| Compound | Case | Method | Remark | Log10 of the reaction probability per collision from the gas (300 °C, if the layer doesn't block it) |
|---|---|---|---|---|
| *Si2H6 → *SiH3SiH2 + *H on Mo(110) predosed with fluorine to 7.1 atoms nm⁻² | lateral cell area: 1.12 nm² | harmonic transition-state theory on rev-vdW-DF2 | this method missed its lab check on clean surfaces' barriers; the barrier may be far too high, as the path may not begin at the reactant's lowest pose; the layer rearranges into a higher form than its reference, and a lower one may exist | 0.0 |
| O2(ads) → 2 O(ads) on acac-covered Ru(0001) (1.9 ligands nm⁻²) | 1.59 nm² cell, acac: acetylacetonate | harmonic transition-state theory on r2SCAN+rVV10//rev-vdW-DF2 | the same calculation in rev-vdW-DF2 missed its lab check on clean surfaces' barriers; any barrier to entering the layer is left out; no saddle, as the path falls straight to the products | 0.0 |
| the reaction Rh(CH2CHCH2)3* → Rh(CH2CHCH2)2(CH2CHCH)* + H* on Rh(111) precovered with 3.8 NH per nm² | 1.57 nm² cell | harmonic transition-state theory on r2SCAN+rVV10//rev-vdW-DF2 | the same calculation in rev-vdW-DF2 missed its lab check on clean surfaces' barriers; any barrier to entering the layer is left out; the slab's lower magnetic state isn't used; may be too fast, as any rise to the separated fragments isn't counted | 0.0 |